First-principles data

| crystal | system | method | remark | result |
|---|---|---|---|---|
| H-abstraction step of adsorbed Mo((CH3)3CN)2(N(CH3)2)2 on Mo(321) at an B areal density of 16.2 nm⁻², yielding Mo(CH3C(CH2)(CH3)N)((CH3)3CN)(N(CH3)2)2* and H* | 1.67 nm² surface supercell | harmonic transition-state theory on optB88-vdW//rev-vdW-DF2 | the same calculation in rev-vdW-DF2 missed its lab check on clean surfaces' barriers; the barrier may be far too high, as the path may not begin at the reactant's lowest pose; may be too fast, as any rise to the separated fragments isn't counted | log10 of the reaction probability per collision from the gas (300 °C) 0.0 |
| chd* → cyclo[CH2CHCHCHCHCH]* + H* over ruthenium (0001) precovered with 4.9 C2H5 adsorbates per nm² | 1.02 nm² cell, chd: 1,3-cyclohexadiene | harmonic transition-state theory on RPBE//rev-vdW-DF2 | the layer has a lower arrangement that the search missed; the layer rearranges into a higher form than its reference, and a lower one may exist; the search may have missed a lower arrangement of the layer; any barrier to entering the layer is left out; may be too fast, as any rise to the separated fragments isn't counted | log10 of the reaction probability per collision from the gas (300 °C, if the layer doesn't block it) -22.6 |